Calculated properties

* 2 H added to a Zn vacancy near the interface of a-Al₂O₃ deposited on a-InGaZn₄O₇, 2.4 Å from interface 1 on the amorphous InGaZn₄O₇ side: HISS (remark: one site in one model; the glass itself may hold the carrier; the same calculation in HSE06 missed its lab check) transition level above valence band of amorphous InGaZn4O7 (+1/0) 0.79 eV
* missing O atom with 2 H atoms added, near the boundary of amorphous HfO₂ on amorphous InGaZn₄O₇, 1.0 Å from interface 1 on the amorphous HfO₂ side: r²SCAN (remark: one site in one model; one charge is only metastable; a nearby site is lower; a lower state of another sort isn't counted; the same calculation in HSE06 missed its lab check) transition level above valence band of amorphous InGaZn4O7 (+2/+1) 3.57 eV